DFT results

We ran r²SCAN+rVV10//rev-vdW-DF2 on the reaction Ni(dmap)2(g) + 4 SiH2I2(g) → NiSi2(s) + 2 CH3N(CH3)CH2C(CH3)O(g) + 2 SiI4(g) + 5 H2(g) (dmap: 1-dimethylamino-2-propoxide) (remark: this method missed its lab check, putting depositions too far uphill) and found that its reaction energy without zero-point or thermal corrections is 0.07 eV, its thermodynamic driving force as ΔG of reaction at 200 °C, each gas at 1 bar is -2.88 eV, its thermodynamic driving force as ΔG of reaction at 300 °C, each gas at 1 bar is -3.40 eV and its thermodynamic driving force as ΔG of reaction at 400 °C, each gas at 1 bar is -3.93 eV.
When 2H-MoSe2 (P63/mmc) substitutionally doped with rhenium to 5.0×10²⁰ cm⁻³ (3.12% of the molybdenum sites) (bulk layered crystal, periodic array of neutral dopants, at the undoped r2SCAN+rVV10 lattice, no spin-orbit coupling) is calculated with LAK on r²SCAN+rVV10 geometries (remark: the same calculation in HSE06 missed its lab check), the optical mass for the same number of electrons added to the frozen bands of the undoped host is 0.668 m_0 and the bare plasma energy for the same number of electrons in the rigid bands of the undoped host is 1.02 eV.
When the reaction HF(g) → HF(surface, split or whole) on F-terminated rutile SnO2(110) (terminal fluorine 4.7 nm⁻², bridging fluorine 4.7 nm⁻²) with HF then adsorbed at a coverage of 3.1 nm⁻² (1.29 nm² cell) is calculated with RPBE//r²SCAN+rVV10 (remark: not checked against measurements; a rebuilt layer, which a real surface needn't reach; sensitive to the slab's thickness), the average reaction energy from zero to this coverage is -0.30 eV and the average ΔE of reaction over the coverage range from 1.6 per nm² to the present coverage is -0.59 eV.
When the C2H5* + O* → CH3CH* + OH* step on the (321) surface of Mo is calculated with harmonic transition-state theory on r²SCAN+rVV10//rev-vdW-DF2 (remark: the same calculation in rev-vdW-DF2 missed its lab check on barriers), the log10 of the forward rate constant in s⁻¹ at 200 °C, per site at unit coverages is -0.9, the log10 of the forward rate constant in s⁻¹ at 300 °C, per site at unit coverages is 1.4, the log10 of the forward rate constant in s⁻¹ at 400 °C, per site at unit coverages is 3.0 and the log10 of the reverse rate constant in s⁻¹ at 300 °C, per site at unit coverages is 7.4.